First-principles data

Q: What does LC-ωPBE give for ordered Hg₀.₂Zn₀.₄Cd₀.₄S₀.₂Te₀.₈ (P1) (ordered, space group P1, 50% unlike pairs) (remark: doubtful: it includes the strain energy of another functional's geometry)?
A: The configurational energy (C2 ordering taken as zero) is 12.52 meV atom⁻¹.

Task: estimate the MN15 result for Be2Si2P3As (Fmm2) (P1 order with 67% unlike pairs) (remark: doubtful: it includes the strain energy of another functional's geometry).
Answer: configurational energy (C2 ordering taken as zero) 8.330 meV atom⁻¹

Q: What does r2SCAN give for AlGaBAs₂P (P2₁)?
A: The configurational energy (C2 ordering taken as zero) is -0.396 meV atom⁻¹.